Calculated properties

## ZrMo₂S₈ (P3̄m1, no. 164)
LDA results
ΔEf: -0.6 eV atom⁻¹

## BaAg5 (F-43m)
vdW-DF results
ΔEf: -0.2 eV atom⁻¹

## LiAgO₂ (Pmna, no. 53)
PBEsol results
ΔEf: -0.8 eV atom⁻¹

## AuInPd₂ (P4mm, no. 99)
LDA results
remark: doubtful: it includes the strain energy of another functional's geometry
ΔEf: -0.3 eV atom⁻¹

## In₂GaAlP₃Sb (Cm, no. 8)
r2SCAN+D3(BJ) results
remark: doubtful: it includes the strain energy of another functional's geometry
ΔEf: -0.3 eV atom⁻¹

## FeNi₃Al₄ (P4/mmm, no. 123)
SCAN results
remark: doubtful: it includes the strain energy of another functional's geometry
ΔEf: -0.7 eV atom⁻¹

## ScAu2Sn (P4/mmm)
OFR2 results
ΔEf: -0.5 eV atom⁻¹

## Ca₃CdRu₂Zn₆ (R3m, no. 160)
PET-OMAD-S (machine-learned potential) results
ΔEf: -0.2 eV atom⁻¹

## K₅AuCl₄ (C2/m, no. 12)
r²SCAN results
ΔEf: -1.8 eV atom⁻¹

## LaGaOSe₂ (Pca2₁, no. 29)
PBEsol results
ΔEf: -1.9 eV atom⁻¹

## KNa5H4F2 (Cmmm)
vdW-DF-cx results
ΔEf: -1.1 eV atom⁻¹

## GaY₂BP₄ (Pm, no. 6)
LAK results
remark: doubtful: it includes the strain energy of another functional's geometry
ΔEf: -0.7 eV atom⁻¹

## W₂SnSe₃S₂Te (Cm, no. 8)
optPBE-vdW results
ΔEf: -0.3 eV atom⁻¹

## In₃BP₄ (P4̄m2, no. 115)
PET-OMAD-S (machine-learned potential) results
ΔEf: 0.0 eV atom⁻¹

## IrAl3 (P2/c)
HSE06 results
remark: doubtful: it includes the strain energy of another functional's geometry
ΔEf: -0.6 eV atom⁻¹

## Hg₂ZnSSe₂ (Imm2, no. 44)
PBEsol results
ΔEf: -0.4 eV atom⁻¹

## GaAlS₂Se (Cm, no. 8)
r²SCAN results
ΔEf: -1.0 eV atom⁻¹

## ZrHfN2 (Pmma)
HSE06 results
remark: doubtful: it includes the strain energy of another functional's geometry
ΔEf: -1.8 eV atom⁻¹

## BaCuGaGe₂ (I4̄m2, no. 119)
PBEsol results
ΔEf: -0.4 eV atom⁻¹

## AsTaO₄ (Cmc2₁, no. 36)
r²SCAN results
ΔEf: -2.2 eV atom⁻¹

## Si5C2Ge2Sn (R3m)
PET-MAD-S 1.6 (machine-learned potential) results
ΔEf: 0.5 eV atom⁻¹

## SrAgAsO4 (Cmcm)
MS-B86bl results
remark: doubtful: it includes the strain energy of another functional's geometry
ΔEf: -1.5 eV atom⁻¹

## Pd₂AgSb (Fm3̄m, no. 225)
MACE-MPA-0 (machine-learned potential) results
ΔEf: -0.3 eV atom⁻¹

## Ca2AlTaO6 (Fm-3m)
r2SCAN+D3(BJ) results
ΔEf: -3.4 eV atom⁻¹